AlB2-type BaGa2 [P6/mmm], (11-20) surface, 17.5 Å film by vdW-DF-cx (remark: doubtful: it includes the strain energy of another functional's geometry) => specific surface energy 1.03 J/m2
ordered Zr0.5Ti0.5PtSi [R3m], (11-20)-oriented surface, 4.2 Å film by HSE06 (remark: doubtful: it includes the strain energy of another functional's geometry) => specific surface energy 2.10 J/m2
In3Se2S2 [C2/m], (110) surface, 11.1 Å film by BEEF-vdW (remark: doubtful: it includes the strain energy of another functional's geometry) => specific surface energy 0.38 J/m2
Sc2TiO5 [Cmcm], (001) surface, 5.0 Å film by LDA (remark: doubtful: it includes the strain energy of another functional's geometry) => specific surface energy 1.69 J/m2
TaCo2Al [Fm-3m], (110) surface, 6.2 Å film by HSE06 (remark: doubtful: it includes the strain energy of another functional's geometry) => specific surface energy 2.81 J/m2
Mg3CuAl3Ge2 [P-62m], (10-10) surface, 5.8 Å film by LDA (remark: doubtful: it includes the strain energy of another functional's geometry) => specific surface energy 1.09 J/m2
Sc5Sb4Se [Immm], (010) surface, 8.6 Å film by GGA-PBEsol => specific surface energy 0.62 J/m2
V2Al3 [P4/m], (110) surface, 8.5 Å film by r²SCAN => specific surface energy 2.32 J/m2
Ba2Bi2O2Te3 [C2/m], (010)-oriented surface, 6.5 Å film by optPBE-vdW (remark: doubtful: it includes the strain energy of another functional's geometry) => specific surface energy 0.70 J/m2
RbLiZnO2 [C2/m], (100)-oriented surface, 14.3 Å film by GGA-PBEsol => specific surface energy 0.58 J/m2
RhCo [P-3m1], (11-20)-oriented surface, 7.8 Å film by HISS (remark: doubtful: it includes the strain energy of another functional's geometry) => specific surface energy 2.12 J/m2
RuAgO4 [P-1], (010)-oriented surface, 4.8 Å film by HSE06 (remark: doubtful: it includes the strain energy of another functional's geometry) => specific surface energy 0.22 J/m2